Computed values

| Compound | Symmetry | Functional | Result |
|---|---|---|---|
| HfTi2Sn | Cmcm | DFT (r2SCAN) | magnitude of the Ti quadrupole coupling constant 29.1 MHz; highest zero-field quadrupole resonance frequency of the Ti nuclei 6.09 MHz; principal EFG component V_zz at the Sn site 3.96 ×10²¹ V/m²; Sn quadrupolar asymmetry parameter η_Q 0.88 |
| BiCoAs | P2_1/c, monoclinic | DFT (r2SCAN) | magnitude of the Bi quadrupole coupling constant 271 MHz; highest zero-field quadrupole resonance frequency of the Bi nuclei 43.7 MHz; principal EFG component V_zz at the As site -14.0 ×10²¹ V/m²; As quadrupolar asymmetry parameter η_Q 0.13; magnitude of the As quadrupole coupling constant 105 MHz; highest zero-field quadrupole resonance frequency of the As nuclei 52.6 MHz |